Computed values

Compound, Space group, measured, Functional, Remark, Heat of formation [eV atom⁻¹]
triclinic MgSc2SeSTe2, P1, -, r2SCAN+SOC, -, -1.40
orthorhombic ordered Ta0.25Nb0.75Mo, Pmm2, -, HSE06, -, 0.07
trigonal RbKPtC2, P3m1, -, HSE06, -, -0.14
tetragonal WNi8, I4/mmm, -, HSE06, -, 0.14
orthorhombic LaAlTa2O8, Cmmm, -, AM05, doubtful: it includes the strain energy of another functional's geometry, -2.86
hexagonal AuCu6Ge, P-6m2, -, r2SCAN-L, doubtful: it includes the strain energy of another functional's geometry, 0.02
trigonal K3HCl2, P-3m1, -, GAM, -, -1.32
monoclinic SrCuBiTe3, P21/m, -, PET-OMat-S (machine-learned potential), -, -0.65
monoclinic NaBO2, C2/c, Na2B2O4 (R-3c): formation enthalpy -471.8 kcal/mol (298 K), r2SCAN+D3(BJ), -, -2.36
hexagonal Sc6RhP2, P-62m, -, N12, -, -0.86
hexagonal CdPbSSe, P-6m2, -, rev-vdW-DF2, -, -0.57
tetragonal ordered Sr0.25Ca0.75S, P4/mmm, -, PET-OMat-S (machine-learned potential), -, -2.14
HgZn2S2Te, P3m1, -, PBEsol, -, -0.42
Na2GeBr3Cl, Amm2, -, r2SCAN, -, -1.41
trigonal ordered Sn0.125Si0.375Ge0.5, P3m1, -, r2SCAN, -, 0.08
rhombohedral Pb2MgN6C6O6, R-3, -, PBEsol, doubtful: the cell isn't fully relaxed, -0.87
monoclinic WTlOBr4, C2/m, -, r2SCAN+rVV10, -, -1.21
SnGe2SeTeS, Cm, -, optB86b-vdW, doubtful: it includes the strain energy of another functional's geometry, -0.30
orthorhombic BiAlO3, Amm2, -, SevenNet-l3i5+D3(BJ) (machine-learned potential), -, -2.19
chalcopyrite CuBTe2, -, -, PBEsol, -, 0.15
tetragonal Sr2SH2, I4/mmm, -, r2SCAN, -, -1.31
tetragonal PdAuAgCu, I-4m2, -, optPBE-vdW, -, -0.08
Fr2Cs2CuBr3, Cmmm, -, PBEsol, -, -1.22
hexagonal Hf4Al3, P6/mmm, -, HSE06, -, -0.44